Calculated properties

Task: estimate the perturbation theory (r2SCAN) result for MgCN2 in R-3m (temperature: 900, bands: hse06, carriers: holes, doping: 19).
Answer: electronic permittivity, as AMSET was given it 3.2

Q: What does perturbation theory (r2SCAN) give for BiSc(BO3)2 in R-3?
A: The electronic permittivity, as AMSET was given it is 4.1.

Q: What does perturbation theory (r2SCAN) give for Na3CuTe2 in Pnma (temperature: 600, bands: hse06, carriers: electrons, doping: 19)?
A: The electronic permittivity, as AMSET was given it is 5.6.

Q: What does perturbation theory (r2SCAN) give for SnMg2GeN4 in #31?
A: The electronic permittivity, as AMSET was given it is 5.1.

Task: estimate the perturbation theory (r2SCAN) result for ZnCu2SiSe3S in #8.
Answer: electronic permittivity, as AMSET was given it 7.9

Task: estimate the perturbation theory (r2SCAN) result for NbMg2N3 in #14 (temperature: 600, bands: hse06, carriers: holes, doping: 19).
Answer: electronic permittivity, as AMSET was given it 7.5

Task: estimate the perturbation theory (r2SCAN) result for wurtz-stannite GaCd2AgS4.
Answer: electronic permittivity, as AMSET was given it 5.7

Task: estimate the perturbation theory (r2SCAN) result for SnHgRb2Te4 in #121.
Answer: electronic permittivity, as AMSET was given it 7.5

Q: What does perturbation theory (r2SCAN) give for PbGe3Se4 in #6?
A: The electronic permittivity, as AMSET was given it is 13.6.

Q: What does perturbation theory (r2SCAN) give for MgAl2Te4 in I-4?
A: The electronic permittivity, as AMSET was given it is 6.3.

Task: estimate the perturbation theory (r2SCAN) result for half-Heusler FeTaSb.
Answer: electronic permittivity, as AMSET was given it 19.4

Q: What does perturbation theory (r2SCAN) give for rock salt CdS?
A: The electronic permittivity, as AMSET was given it is 7.8.

Task: estimate the perturbation theory (r2SCAN) result for AgCuAl2S4 in I-4 (temperature: 600, bands: hse06, carriers: holes, doping: 19).
Answer: electronic permittivity, as AMSET was given it 5.7

Task: estimate the perturbation theory (r2SCAN) result for half-Heusler SnPdHf.
Answer: electronic permittivity, as AMSET was given it 17.3

Task: estimate the perturbation theory (r2SCAN) result for Sc2MgTe4 in #227.
Answer: electronic permittivity, as AMSET was given it 8.3

Q: What does perturbation theory (r2SCAN) give for SnCu2Tl2Te4 in #42?
A: The electronic permittivity, as AMSET was given it is 16.3.

Q: What does perturbation theory (r2SCAN) give for Sr2SiS4 in #4 (temperature: 600, bands: hse06, carriers: holes, doping: 19)?
A: The electronic permittivity, as AMSET was given it is 4.4.

Task: estimate the perturbation theory (r2SCAN) result for GaS2 in #2.
Answer: electronic permittivity, as AMSET was given it 5.4

Q: What does perturbation theory (r2SCAN) give for stannite CuZn2InS4 in I-42m?
A: The electronic permittivity, as AMSET was given it is 6.6.

Task: estimate the perturbation theory (r2SCAN) result for SrBiO3 in P21/c.
Answer: electronic permittivity, as AMSET was given it 7.0

Task: estimate the perturbation theory (r2SCAN) result for In5P3S3 in #25.
Answer: electronic permittivity, as AMSET was given it 7.2

Task: estimate the perturbation theory (r2SCAN) result for Cu2ZnSiSe4 in Pmn21.
Answer: electronic permittivity, as AMSET was given it 8.0

Task: estimate the perturbation theory (r2SCAN) result for ZnCd2S3 in #9.
Answer: electronic permittivity, as AMSET was given it 5.5

Q: What does perturbation theory (r2SCAN) give for ZnSc2Se4 in Fd-3m?
A: The electronic permittivity, as AMSET was given it is 8.1.

Q: What does perturbation theory (r2SCAN) give for orthorhombic Bi2Se3?
A: The electronic permittivity, as AMSET was given it is 15.1.

Q: What does perturbation theory (r2SCAN) give for GaCdSbS in #160?
A: The electronic permittivity, as AMSET was given it is 9.2.

Q: What does perturbation theory (r2SCAN) give for orthorhombic ZnSiN2 in #33?
A: The electronic permittivity, as AMSET was given it is 4.8.

Q: What does perturbation theory (r2SCAN) give for Rb3SeS2 in #189?
A: The electronic permittivity, as AMSET was given it is 3.1.

Q: What does perturbation theory (r2SCAN) give for Si2BP in #122 (temperature: 900, bands: hse06, carriers: electrons, doping: 19)?
A: The electronic permittivity, as AMSET was given it is 10.3.

Q: What does perturbation theory (r2SCAN) give for WSc2O6 in #136?
A: The electronic permittivity, as AMSET was given it is 5.1.

Task: estimate the perturbation theory (r2SCAN) result for cubic spinel In2ZnO4.
Answer: electronic permittivity, as AMSET was given it 4.2

Q: What does perturbation theory (r2SCAN) give for Zn2SiO4-III in #62?
A: The electronic permittivity, as AMSET was given it is 3.0.